Calculated properties

Calculations on monoclinic FeNi2Te2 in P21/m, monoclinic with r2SCAN meta-GGA yield a calculated bandgap energy of 0.0 eV.
Calculations on orthorhombic Au2Pd3Pt in Cmmm, orthorhombic with r2SCAN meta-GGA yield a calculated bandgap energy of 0.0 eV.
With r2SCAN meta-GGA, we obtain for hexagonal In3La10Sb3 in P-62m, hexagonal a calculated bandgap energy of 0.0 eV.
Calculations on orthorhombic Br4ClCs5 in Immm, orthorhombic with HSE06 hybrid DFT yield a calculated bandgap energy of 5.6 eV.
Calculations on La6SbS5 in C2/m with r2SCAN+rVV10 yield a calculated bandgap energy of 0.0 eV.
Calculations on orthorhombic BaN5NpTh2 in Immm, orthorhombic with HSE06 hybrid DFT yield a calculated bandgap energy of 1.5 eV.
With HSE06 hybrid DFT, we obtain for Li5Cr2V3O10 in P-1 a calculated bandgap energy of 2.8 eV.
With r2SCAN meta-GGA, we obtain for rhombohedral B2S6SnSr in R-3, rhombohedral a calculated bandgap energy of 1.5 eV.
With r2SCAN meta-GGA, we obtain for trigonal Be2EuP2 in P-3m1, trigonal a calculated bandgap energy of 0.0 eV.
With HSE06 hybrid DFT, we obtain for monoclinic Na3NpRh2S6 in C2/m, monoclinic a calculated bandgap energy of 1.2 eV.
Calculations on tetragonal AlNi9Zr2 in P4/mmm, tetragonal with r2SCAN meta-GGA yield a calculated bandgap energy of 0.0 eV.
Calculations on trigonal AgBr8CsGa2 in P-3, trigonal with HSE06 hybrid DFT yield a calculated bandgap energy of 3.8 eV.
Calculations on orthorhombic magnesium selenate in Cmce, orthorhombic with HSE06 hybrid DFT yield a calculated bandgap energy of 5.2 eV.
With r2SCAN meta-GGA, we obtain for LaYPdPt in Amm2 a calculated bandgap energy of 0.0 eV.
With HSE06 hybrid DFT, we obtain for monoclinic P2PtS6 in C2, monoclinic a calculated bandgap energy of 1.9 eV.
With HSE06 hybrid DFT, we obtain for orthorhombic Br5LiSnTl2 in Cmc21, orthorhombic a calculated bandgap energy of 2.9 eV.
Calculations on orthorhombic Al4La3Pt4 in Immm, orthorhombic with r2SCAN meta-GGA yield a calculated bandgap energy of 0.0 eV.
Calculations on YBr4 in C2/m with HSE06 hybrid DFT yield a calculated bandgap energy of 3.3 eV.
With HSE06 hybrid DFT, we obtain for orthorhombic AsCrGeO in Pmc21, orthorhombic a calculated bandgap energy of 0.0 eV.
Calculations on rhombohedral Br8Ga2KTl in R-3, rhombohedral with HSE06 hybrid DFT yield a calculated bandgap energy of 4.9 eV.
With HSE06 hybrid DFT, we obtain for tetragonal Al2AsSe4 in P4/nnc, tetragonal a calculated bandgap energy of 2.4 eV.
Calculations on monoclinic Ba4O12PaRu3 in Cm, monoclinic with r2SCAN meta-GGA yield a calculated bandgap energy of 0.2 eV.
With HSE06 hybrid DFT, we obtain for cubic HfK2O6Te in Fm-3m, cubic a calculated bandgap energy of 4.4 eV.
Calculations on rhombohedral Cl2RuTh2 in R-3m, rhombohedral with HSE06 hybrid DFT yield a calculated bandgap energy of 0.0 eV.
With r2SCAN+rVV10, we obtain for triclinic C26H24Cl6Ga2P2 in P-1, triclinic a calculated bandgap energy of 4.1 eV.
With HSE06 hybrid DFT, we obtain for BiAsO4 in Cmcm a calculated bandgap energy of 4.8 eV.
Calculations on monoclinic HfK3Np2S6 in C2/m, monoclinic with HSE06 hybrid DFT yield a calculated bandgap energy of 0.0 eV.
Calculations on Sb3Te in R-3m with r2SCAN+rVV10 yield a calculated bandgap energy of 0.0 eV.
Calculations on rhombohedral Co2MgSn4 in R-3m, rhombohedral with r2SCAN meta-GGA yield a calculated bandgap energy of 0.0 eV.
With r2SCAN+rVV10, we obtain for triclinic C24H40O6 in P-1, triclinic a calculated bandgap energy of 4.8 eV.
With r2SCAN+rVV10, we obtain for monoclinic C6H8ClNO in P21/c, monoclinic a calculated bandgap energy of 3.9 eV.
With HSE06 hybrid DFT, we obtain for BaGaAlSe4 in P4/nbm a calculated bandgap energy of 2.9 eV.